Simulation summary

Pb₅Se₄Te in C2/m, no. 12 by GFN1-xTB (tight binding) → volume 27 Å³/atom